Computed values

Crystal; System; Method; Remark; 75As isotropic hyperfine interaction at the main spin-bearing atom, charge state 0 [MHz]
vacancy on the Ga site near the interface of Al2O3 and As-terminated In0.5Ga0.5As (001); 2.4 Å into the In0.5Ga0.5As from interface 1, the upper As-terminated (001) face of In0.5Ga0.5As against Al2O3, at a site bonded to 4 As; HSE; "one site in one model; this method missed its lab check"; 186.6